Simulation summary

| crystal | symmetry | method | remark | E_f [eV/atom] | measured |
|---|---|---|---|---|---|
| BaAl2O4 | Ama2 | DFT (LDA) | doubtful: it includes the strain energy of another functional's geometry | -3.4 | BaAl2O4 (P63): formation enthalpy -2326 kJ/mol |
| hexagonal GeTiV | P-62m, #189 | SevenNet-0 (machine-learned potential) | - | -0.5 | - |
| Nb3N | P-6m2 | DFT-HSE06 | - | -0.4 | - |
| LaLuZrGa2 | I-4m2 | DFT-PBEsol | - | -0.4 | - |
| tetragonal CGe2Pt3Ti3 | I-4m2, #119 | WC | - | -0.4 | - |
| tetragonal S4Sc3 | I4/mmm, #139 | DFT-PBEsol | - | -2.0 | - |
| tetragonal BaO5Sr4 | I4/mmm, #139 | WC | doubtful: it includes the strain energy of another functional's geometry | -2.8 | - |
| cubic AsCl3Sr3 | Pm-3m, #221 | N12 | - | -1.9 | - |
| tetragonal Bi2Cd4O | I4/mmm, #139 | DFT-PBEsol | - | -0.1 | - |
| rhombohedral Ba6MgS8Zn | R32, #155 | DFT-PBEsol | - | -1.9 | - |
| tetragonal KLiMgTe2 | I-4m2, #119 | PET-MAD-S 1.6+D3(BJ) (machine-learned potential) | - | -1.2 | - |
| hexagonal Cu2Rh | P-62m, #189 | r2SCAN+rVV10 | - | 0.2 | - |
| rhombohedral Cd3Hg2SeTe4 | R3m, #160 | DFT-r2SCAN | - | -0.4 | - |
| tetragonal CsNb3O10Sr2 | P4/mmm, #123 | DFT-r2SCAN | - | -3.1 | - |
| tetragonal FeMnNi5Pt | P4/mmm, #123 | DFT-r2SCAN | - | -0.2 | - |
| trigonal NbReSeTe3 | P3m1, #156 | DFT-HSE06 | doubtful: it includes the strain energy of another functional's geometry | -0.3 | - |
| Ra4S3O | C2/m | DFT-r2SCAN | - | -2.2 | - |
| LaYNiCu | Amm2 | PET-OMat-S (machine-learned potential) | - | -0.3 | - |
| La4Ga2Sn3Ge3 | C2 | DFT-PBEsol | - | -0.7 | - |
| cubic FeLaO6Sr2 | Fm-3m, #225 | DFT-HSE06 | not the ground state | -2.3 | - |
| tetragonal GaHfInZr | P4mm, #99 | optB88-vdW | doubtful: it includes the strain energy of another functional's geometry | -0.3 | - |
| tetragonal Hf2Sn | I4/mmm, #139 | DFT-HSE06 | - | -0.4 | - |
| tetragonal Ga2PdPtSr | I-4m2, #119 | DFT (LDA) | - | -0.8 | - |
| stannite Cu2GeTe4Zn | - | rSCAN | doubtful: it includes the strain energy of another functional's geometry | -0.2 | - |